orthorhombic Rb2As3 [Fmmm], neutral vacancy on the As sublattice (site 2 of 2), 30-atom supercell
functional: HSE
calculated gap between filled and empty levels: 0.356 eV
net spin moment of the cell: 1 μB
largest spin moment on one atom: 0.165 μB

MgAlFe2Ni4C2 [I4/mmm]
functional: GGA-PBEsol
density of states within about 0.4 eV of the Fermi level: 0.568 states/eV per atom
shear modulus (Hill average): 110.3 GPa
Young's modulus (Hill average): 283.8 GPa
highest zone-centre vibration of the computed cell: 854.2 cm⁻¹
energy of mixing from MgFeNi2C and AlFeNi2C in the P4/mmm structure: -9.986 meV/atom
Poisson's ratio (Hill average): 0.287

rhombohedral LaZnSbS [R-3m], Ca on the La site, on 1 of 8 sublattice sites
functional: PET-OMAD-S+D3(BJ) (machine-learned potential)
substitution energy: 1.03 eV

tetragonal InSn3Se4 [P4/mmm], neutral Sn-on-Se antisite (next to 1 In and 5 Sn), 32-atom supercell, elemental reference states
functional: r²SCAN
formation energy: 1.66 eV

tetragonal K2MgH4(001) surface [I4/mmm], 13.4 Å thin film
functional: r²SCAN
calculated smallest direct gap: 3.468 eV

cubic RuRhAlSi(110) surface [F-43m], 8.3 Å thin film
functional: DFT-LDA
density of states within about 0.2 eV of the Fermi level: 0.423 states/eV per atom

orthorhombic WPt [Amm2], neutral Pt-on-W antisite (next to 8 Pt and 4 W), 36-atom supercell
functional: HSE
density of states within about 0.4 eV of the Fermi level: 0.489 states/eV per atom

orthorhombic Mn2CoB2 [Cmmm], Al on the Co site, on 1 of 6 sublattice sites
functional: r²SCAN
substitution energy: 0.12 eV

Ti6C5, (110) surface slab, approx. thickness 9 Å, Hf instead of the outermost Ti
functional: HISS
work function: 2.44 eV

CaAgF4 [I4/mcm], Br substituting for F, 1 in 16
functional: MS0
remark: doubtful: it includes the strain energy of another functional's geometry
substitution energy: 2.82 eV

orthorhombic Au6Cu5 [Immm], Cd on the Au site (next to 5 Au and 6 Cu), on 1 of 18 sublattice sites
functional: r²SCAN
substitution energy: -0.16 eV

La2IrPd [Amm2]
functional: GGA-PBEsol
density of states within about 0.2 eV of the Fermi level: 0.556 states/eV per atom
mean Fermi velocity: 5.234 10⁵ m/s

Ir2Rh3 [P-1], neutral Rh vacancy (site 1 of 3), 30-atom cell
functional: r²SCAN
density of states within about 0.4 eV of the Fermi level: 1.119 states/eV per atom

2H-VSe2 [P63/mmc]
functional: DFT-LDA
remark: doubtful: the smearing may have much effect on the result
net magnetic moment: 0.19 μB/atom

monoclinic Mn3FeBC3 [Pm]
functional: GGA-PBEsol
bulk modulus: 224 GPa

rhombohedral La2AsTe [R-3m]
functional: optB88-vdW
remark: doubtful: it includes the strain energy of another functional's geometry
formation energy: -1.69 eV/atom